Simulation summary

TaMo<sub>5</sub> (space group Cmmm) (at 15 GPa) was studied in PET-OMat-S (machine-learned potential), where its lowest optical phonon at the zone centre (negative if imaginary) equals 168.3 cm⁻¹. Within OFR2, AgNi<sub>2</sub>VS<sub>4</sub> (space group P-42m) (+1.2% uniaxial strain along [110]) is found to have a computed band gap of 0.0 eV. CaCdSi (space group P6<sub>3</sub>/mmc) was studied in PET-OMat-S (machine-learned potential), where its shear modulus (Hill average) equals 38.88 GPa, its Young's modulus (Hill average) equals 91.72 GPa, its elastic constant C11 equals 127.9 GPa, its elastic constant C12 equals 43.41 GPa, its elastic constant C13 equals 21.94 GPa and its elastic constant C33 equals 50.99 GPa. AuScTe<sub>2</sub> (space group I-42d) was studied in AM05, where its energy of formation equals -0.5 eV/atom.